Simulation summary

We ran HSE06 on NaCoPtO4 (P4122) and found that its computed E_g^dir is 3.69 eV.